First-principles data

Sc3Ni4Ge4 in No. 71; r²SCAN; mean ε2 of the transitions between bands from 800 to 2500 nm 23.4; mean absorption of a small sphere in water from 700 to 1350 nm 4.4 μm² per μm³; mean absorption of a small sphere in water from 400 to 700 nm 13.7 μm² per μm³
BaSn2Bi in No. 8; r2SCAN+rVV10; mean ε2 of the transitions between bands from 800 to 2500 nm 50.9; mean absorption of a small sphere in water from 700 to 1350 nm 4.1 μm² per μm³; mean absorption of a small sphere in water from 400 to 700 nm 15.6 μm² per μm³
Ti2TaC3 in No. 164; r²SCAN; mean ε2 of the transitions between bands from 800 to 2500 nm 8.1; mean absorption of a small sphere in water from 700 to 1350 nm 11.1 μm² per μm³; mean absorption of a small sphere in water from 400 to 700 nm 9.3 μm² per μm³
Nb6GaC4 in No. 194; r²SCAN; mean ε2 of the transitions between bands from 800 to 2500 nm 46.9; mean absorption of a small sphere in water from 700 to 1350 nm 4.2 μm² per μm³; mean absorption of a small sphere in water from 400 to 700 nm 13.1 μm² per μm³
Ti5Sn3O in No. 193; r²SCAN; mean ε2 of the transitions between bands from 800 to 2500 nm 29.5; mean absorption of a small sphere in water from 700 to 1350 nm 5.4 μm² per μm³; mean absorption of a small sphere in water from 400 to 700 nm 15.2 μm² per μm³
KPd2Pb2 in No. 12; r²SCAN; mean ε2 of the transitions between bands from 800 to 2500 nm 23.5; mean absorption of a small sphere in water from 700 to 1350 nm 6.2 μm² per μm³; mean absorption of a small sphere in water from 400 to 700 nm 23.1 μm² per μm³
Nb8RhSi2Sb4 in No. 121; r²SCAN; mean ε2 of the transitions between bands from 800 to 2500 nm 36.2; mean absorption of a small sphere in water from 700 to 1350 nm 4.0 μm² per μm³; mean absorption of a small sphere in water from 400 to 700 nm 13.3 μm² per μm³
TiTaMo in No. 107; r²SCAN; mean ε2 of the transitions between bands from 800 to 2500 nm 40.6; mean absorption of a small sphere in water from 700 to 1350 nm 5.0 μm² per μm³; mean absorption of a small sphere in water from 400 to 700 nm 11.5 μm² per μm³